First-principles data

| formula | space group | case | theory | remark | result |
|---|---|---|---|---|---|
| wurtzite InSb | - | - | GGA-PBE | - | min. optical phonon freq. at Γ (imag. as negative) 24.49 1/cm |
| AlInGa2O6 | R3, #146 | - | WC | doubtful: it includes the strain energy of another functional's geometry | formation energy -2.1 eV/atom |
| Ga5BN4Sb2 | P3m1, #156 | - | PET-OMAD-S (machine-learned potential) | - | C11 191.7 GPa; C12 91.28 GPa; C13 39.00 GPa; C33 136.8 GPa; C44 -10.41 GPa |
| In2AlN3 | Cmc2_1, #36 | -2.4% isotropic strain within the (100) plane | HSE | - | theoretical bandgap energy 2.0 eV |
| PtIr3Ge2Si2 | Amm2, #38 | - | GGA-PBEsol | - | theoretical bandgap energy 0.0 eV |
| YAu2 | I4/mmm, #139 | with the lattice vectors of ScAu2 | GGA-PBEsol | without LO-TO splitting | highest-frequency Γ mode without LO–TO splitting 218 1/cm |
| GeSi7 | Amm2, #38 | - | LDA | - | volume per atom 20 Å³ per atom |
| YAl3N4 | C2/m, #12 | - | GGA-PBE | - | m_h* (harmonic average over directions) 0.542 m_0 |
| CsKO | F-43m, #216 | -0.8% isotropic strain within the (111) plane | GGA-PBE | - | strain energy -0.447 meV/atom; average in-plane stress (tensile positive) 0.293 GPa |
| Be3La2P4 | P-6m2, #187 | - | GGA-PBE | - | formation energy -0.7 eV/atom |
| W2Mo2S7Se | P3m1, #156 | -1% isotropic strain within the (0001) plane | PBE+D3(BJ) | - | relative change in the (0001) interplanar spacing 0.349 % |
| Tl2VO3 | Pnma, #62 | - | PBE+U | - | largest atomic spin magnetic moment 1.050 μ_B |
| NaTl-type LiAl | - | - | GGA-PBE | - | volume per atom 16 Å³ per atom |
| SrCaTa2O6 | I-42m, #121 | - | GGA-PBEsol | - | unit cell dimension a 5.593 Å; length of lattice vector c 8.047 Å; density 7.726 g/cm3; ⟨d_NN⟩ 2.124 Å; shortest Ta–neighbor distance in the first coordination shell 2.012 Å; maximum first-shell Ta–neighbour separation r_max 2.014 Å |
| Al4NPAs2 | R3m, #160 | pressure: 6 GPa | TPSS | - | theoretical bandgap energy 0.0 eV |
| InGaO3 | R3c, #161 | - | PET-OMAD-S (machine-learned potential) | - | G_Hill 74.81 GPa; Hill-averaged Young's modulus 195.9 GPa; C11 317.6 GPa; C12 148.5 GPa; C13 102.1 GPa; C33 234.2 GPa |
| InBNSb | P3m1 | - | AM05 | - | volume per atom 17 Å³ per atom |
| Sr2PH | P4/mmm | - | r²SCAN | - | theoretical bandgap energy 0.0 eV |
| TaSiC2 | P3m1, #156 | pressure: 1.5 GPa | GGA-PBEsol | - | DOS near E_F (about ±0.4 eV) 0.305 states/eV per atom |
| SrCaZr2O6 | Cmmm | on the lattice of BaCaZr2O6 | r²SCAN | - | m_h* (harmonic average over directions) 1.305 m_0 |
| Si2GeO6 | C2, #5 | +2.4% isotropic strain within the (001) plane | GGA-PBE | - | electron effective mass 0.54 m_0 |
| NbAl5 | P6_322, #182 | -0.8% uniaxial deformation along [0001] | PET-MAD-S 1.6 (machine-learned potential) | - | min. optical phonon freq. at Γ (imag. as negative) 125.2 1/cm |
| NbW2Mo2 | Fmm2 | -0.75% biaxial strain in the (001) plane | GGA-PBE | - | volume per atom 16 Å³ per atom |
| Ag2Mn2TeO6 | C2/m, #12 | - | PBE+U | - | unit cell dimension a 5.583 Å; unit cell dimension b 9.663 Å; length of lattice vector c 6.412 Å; β (conventional cell) 98.80 deg |